{"compound": "CuPS(010)", "space_group": "Pnma, no. 62", "system": "7.1 Å film", "method": "HSE03", "calculated lowest direct bandgap [eV]": 0.161}
{"compound": "NaHgPbSb", "space_group": "F-43m, no. 216", "method": "r2SCAN", "ΔEf [eV per atom]": -0.22}
{"compound": "Au3In", "space_group": "Pmmn, no. 59", "method": "r²SCAN+SOC", "average DOS within approximately ±0.2 eV of the Fermi level [states/eV per atom]": 0.299}
{"compound": "La2PtCuGe4(010)", "space_group": "Amm2, no. 38", "system": "4.3 Å film", "method": "r2SCAN", "average DOS within approximately ±0.2 eV of the Fermi level [states/eV per atom]": 0.446}
{"compound": "LiIrGa2", "space_group": "Fm-3m", "system": "neutral Ga-on-Ir antisite, 32-atom cell", "method": "rVV10", "average DOS within approximately ±0.4 eV of the Fermi level [states/eV per atom]": 0.341}
{"compound": "stannite Cu2HgGeS4", "space_group": "I-42m", "system": "Mn substituting for Cu, 1 in 8", "method": "AM05", "remark": "doubtful: the moment doesn't fit the electron count, so bands are partly filled on this k-mesh", "total magnetization of the cell [μ_B]": 4.515, "largest single-site spin moment (m_max) [μ_B]": 4.237}
{"compound": "orthorhombic CaVO3", "space_group": "Pnma, no. 62", "system": "substitutional Na impurity at the vanadium site, 1 in 8", "method": "OFR2", "remark": "doubtful: it includes the strain energy of another functional's geometry", "ΔE_sub [eV]": 2.95}
{"compound": "Ti4Co7Ge6", "space_group": "Im-3m, no. 229", "system": "substitutional Au impurity at the Co site (4-fold site), 1 in 14", "method": "r2SCAN", "unit-cell parameter a [Å]": 7.649, "average of the 4 shortest interatomic distances from the doping site [Å]": 2.517, "change in average atomic volume [%]": 2.304}